* 2H-MoTe2 (P63/mmc) with I on 2.08% of the Te sites (5.4×10²⁰ cm⁻³), bulk layered crystal, periodic array of neutral dopants, at the undoped r2SCAN+rVV10 lattice, no spin-orbit coupling: LAK on r2SCAN+rVV10 geometries (remark: the same calculation in HSE06 missed its lab check; the sampled k-points may miss some valleys) electron optical effective mass (undoped host, same electron concentration, jellium background) 0.600 m_e, bare plasma frequency ω$_p$ of the dopant-free host with equally many electrons in jellium 1.11 eV
* zinc-blende cadmium(II) telluride (space group F$\bar{4}$3m, no. 216), In substitutional on Cd paired with a Cl substitutional on Te, charge 0, atom: Cd with 1 Cl at 2.75 Å and 3 Te at 2.80 to 2.82 Å, 2.8 Å from the defect: r2SCAN ΔSCF (remark: such values missed their lab check, which had only other elements) Cd 3d core-electron binding energy shift (ΔCEBE) relative to the pristine lattice 0.28 eV, initial-state component of the cadmium 3d XPS chemical shift, referenced to the defect-free host 0.18 eV, core-hole screening component of the cadmium 3d XPS chemical shift vs. the defect-free crystal 0.10 eV
* amorphous In-Ga-Zn oxide (In:Ga:Zn = 3:1:1), O atom (bonded to 4 In; 3.49 Å from the defect) at an O vacancy with one H 2.8 Å away (charge -1; as H on metal; the missing O was bonded to 3 In and 1 Ga; the metals nearest to the vacant site are Ga at 1.4 Å, In at 2.0 Å, In at 2.5 Å, In at 3.6 Å and Ga at 3.9 Å): LAK on r2SCAN geometries (remark: such values missed their lab check; a learned potential made the glass; metals trap two of the electrons, and in HSE06 such forms are almost never as stable as charge +1) oxygen-17 quadrupolar coupling C_Q -2.88 MHz
* a-In–Ga–Zn–O with cation ratio In:Ga:Zn = 2:1:2, O atom (neighbours Ga at 1.89 Å (which has 5 O), Zn at 1.90 Å (4 O), Zn at 1.91 Å (5 O); 3.95 Å from the defect) at an O vacancy (charge 0; the missing O was bonded to 1 In and 3 Zn; nearest metals Zn at 1.5 Å, In at 1.9 Å, Zn at 2.3 Å, Zn at 2.5 Å and Zn at 3.7 Å): HSE06 on r2SCAN geometries (remark: such values missed their lab check; a learned potential made the glass) oxygen-17 quadrupolar coupling C_Q 4.08 MHz, quadrupolar asymmetry 0.34
* amorphous InGaZnO4 with 6.9 OH per nm², F atom (in F4Mo; bonded to Mo; accepting an H bond from O; one of 2 alike) of the adsorbed product of the step O-H* + O-MoF5* → (O)2MoF4* + HF (earlier: MoF6 binds at O-H and loses F as HF), coverage 0.86 per nm²: HSE06 ΔSCF on r2SCAN+rVV10 geometries (remark: not checked against measurements; one small patch, and a learned potential made the glass; the surface is metastable, as it has a lower form; the product may have lower forms; less sure, as electrons probably drifted into a level that the hole pulls down) F 1s core-electron binding energy shift (ΔCEBE) relative to F bound to Mo in an isolated MoF$_6$ molecule -3.80 eV
* perovskite BaZrO3 with 2 Sn for Zr in 8 formula units, one quasi-random cell, stress-free, space group Cmcm, pseudocubic axes a ≤ b ≤ c, single domain at 0 K and fixed strain: LDA (remark: not checked against measurements) dielectric constant along c between fields of ±1 MV/cm 39.5, ΔP$_c$ at 1 MV/cm 3.41 μC cm⁻², W$_{st}$ (1 MV/cm, E ∥ c) 1.69 J/cm³
* Ag substituting for W in amorphous W$_{64}$B$_{20}$N$_{16}$, mean across local environments, one per site: r2SCAN (remark: a learned potential made the glass) Bader effective charge of Ag, positive for electron loss -0.17 e, Bader region volume of the Ag atom 14.8 Å3, Ag magmom 0 μB, d$_{NN}$ of Ag 2.28 Å
* Al$_7$BN$_8$ (space group Cm, no. 8), Ru substitutional on Al, ordered compound, not a random alloy, Wyckoff site 4b, 4 × N at d$_{avg}$ = 1.90 Å: DD-RSH-CAM d$_{min}$(Ru–N), q = -3 2.09 Å, off-center distance of the Ru dopant, charge state -3 0.51 Å, d$_{min}$(Ru–N), q = -4 2.16 Å, off-center distance of the Ru dopant, charge state -4 0.58 Å
* elemental ruthenium (space group P6$_3$/mmc, no. 194), H-N interstitial pair, 96-site cell, pair separation 4.26 Å, no common host neighbours, H with 6 and N with 6 Ru neighbours: PBEsol on rescaled r2SCAN geometries (remark: not checked against measurements) binding energy (positive for attraction) 0.008 eV
* gas-phase dissociative electron attachment e⁻ + MgCp(OtBu) → MgCp⁻ + OtBu: B2GP-PLYP-D3(BJ)//ωB97X-D3(BJ) (remark: not checked against measurements) thermochemical threshold at 0 K 3.28 eV
* β-Si$_3$N$_4$(0001) surface terminated with 6.0 NH$_2$ and 6.0 NH per nm², band of the antisymmetric N-H stretch of hydrogen-bonded NH2 bonded to Si (one mode per cell) at the reacting site after the step N-H* + Ru(EtCp)(dmpd) → N-Ru(EtCp)* + Hdmpd (dmpd = 2,4-dimethylpentadienyl), cell area 1.5 nm²: rev-vdW-DF2 (remark: such values missed their lab check in r2SCAN+rVV10; the product may have lower forms) harmonic normal-mode frequency 3452 cm^-1
* Pca2_1 ZrO$_2$ (001) slab in vacuum (6 cation layers), polar axis [001], 1×2 slab with 2 OH⁻ added to the positively poled face and 2 H⁺ to the negatively poled face, 1 Zr replaced by Ba and 1 O removed per 53 Å² cell, Ba in the outermost cation layer of the positively poled face: LDA on r2SCAN+rVV10 geometries (remark: the same calculation in r2SCAN+rVV10 missed its lab check; includes a lasting rearrangement of the host) segregation energy of Ba from the film's middle, negative if favorable -1.992 eV per Ba
* Cu3Sn (space group Pmmn), D0a structure, axes b < c < a, in tension along [001], other stresses relaxed: PBEsol (remark: not checked against measurements) critical engineering strain ε$_c$ at peak tensile stress 15 %
* CuZn (space group Pm$\bar{3}$m, no. 221), tensile loading in the [111] direction, uniaxial stress state: r2SCAN (remark: not checked against measurements; approximate; only a few wavevectors were tested) elastic-instability-limited theoretical strength (true stress) 7.02 GPa, nominal tensile strain at the onset of instability 3.5 %
* second transition state (TS2) on the pathway in which HF$_2$⁻ attacks Si(OH)$_3$-Ge(GeH$_3$)$_3$ (a cluster representing SiGe) in water and breaks its Si–Ge bond, 3 further explicit waters, etchant at 1 mol/L, associative path; at this point: Si-Ge breaks: B3LYP-D4/C-PCM Si–Ge distance to the leaving group 2.814 Å, absolute value of the imaginary frequency 87 cm^-1
* solid C10H24B2N4 (SMILES CN(C)B(C#CB(N(C)C)N(C)C)N(C)C), molecular solid, P$\bar{1}$, 4 f.u. per primitive cell: rev-vdW-DF2 density ρ 1.123 g/cm^3
* niobium diboride (space group P6/mmm, no. 191), interstitial F diffusion, at the highest-energy saddle point for 3D diffusion, F coordinated by 2 B: r2SCAN (remark: the real crystal is probably full of vacancies, unlike this ideal one) minimum F-B distance 1.48 Å, F offset from the nearest ideal B position 0.97 Å, F hop length 1.69 Å
* H migration (inward) at NiAl(100) (Al termination), θ_H = 1.5 atoms/nm², lowest surface minimum → lowest subsurface minimum ≤ 2.15 Å deep, tunneling excluded: BEEF-vdW + harmonic transition-state theory on rescaled rev-vdW-DF2 geometries and vibrations (remark: not checked against measurements) log₁₀[k(200 °C)/s⁻¹] -3.6, log₁₀[k(300 °C)/s⁻¹] -0.8, log₁₀[k(400 °C)/s⁻¹] 1.3
* clean In$_{0.5}$Ga$_{0.5}$As(110), C atom (bonded to O and 2 C; one of 2 alike) of intact adsorbed acetylacetone (enol), 0.69 nm⁻² coverage: HSE06 ΔSCF on r2SCAN+rVV10 geometries (remark: its lab check passed, but had no case like this; the alloy is an ordered stand-in; less sure, as electrons probably drifted into a level that the hole pulls down) C 1s core-level binding energy (CLBE, from the surface's pre-adsorption vacuum level, aligned to one measured peak) 292.11 eV
* bixbyite diindium trioxide, Zn substitutional on In paired with a Si substitutional on In, charge 0, C1 symmetry, local vibrational mode: the highest of 4 found about its light atoms, mainly a stretch of O-Si: r2SCAN (remark: the structure may be metastable in r2SCAN) proportion of the vibrational mode's kinetic energy localised on the silicon of the defect 0.47, fraction of the mode's kinetic energy on one O atom 1.66 Å from the defect Si atom 0.41, fraction of the mode's kinetic energy on one O atom 1.69 Å from the defect Si atom 0.04, fraction of the mode's kinetic energy on one O atom 1.70 Å from the defect Si atom 0.03, angular deviation from ⟨111⟩ of the motion of the silicon atom in the defect 12 °
* β-gallium sesquioxide, Al interstitial, defects of charge +3 at 1×10²⁰ cm⁻³, no scattering by free electrons or holes, mean over crystal directions: HSE06 (partly with r2SCAN force constants) + T-matrix and Boltzmann transport (remark: the same calculation in r2SCAN missed its lab check on dopants that give free carriers; the defect's scattering is probably a little low; probably a little high, from the phonon mesh) loss of lattice thermal conductivity (LTC) at 300 K 32 %, 300 K thermal resistivity rise due to defects 28 m K/kW
* an extra Ag atom in silicon-rich hydrogenated amorphous silicon nitride (SiN:H) with 13% H, charge 0, mean over cells' lowest sites: HSE06 on r2SCAN geometries (remark: not checked against measurements; the glass is a bond-switching model; the guest binds to a flaw of the glass in some cells) solution energy relative to a free Ag atom -0.19 eV
* 4H-SiC(000$\bar{1}$) terminated by one H per top-layer C atom, after adsorption of 2.0 H nm⁻², reaction 1/2 H2(g) → H(surface), 0.98 nm² surface cell: HSE06//r2SCAN+rVV10 (remark: r2SCAN+rVV10 missed its lab check on metals; a rebuilt layer, which a real surface needn't reach; on the hexagonally stacked one of this polytype's two terraces) average reaction energy from zero to this coverage 0.36 eV
* α-cristobalite SiO$_2$(101) surface with 4.9 single silanol groups per nm², band of the antisymmetric C-H stretch of CH3 bonded to C (4 modes per cell) at the reacting site after the step O-SiMe3* + SiH2(NEt2)2 → O-SiH2(NEt2)* + SiMe3(NEt2) (earlier: SiMe3(NMe2) binds at O-H and loses NMe2 as HNMe2), cell area 1.6 nm²: PBEsol (remark: not checked against measurements; the product may have lower forms; rough, from few k-points) IR intensity per cell summed over both in-plane directions 47 km/mol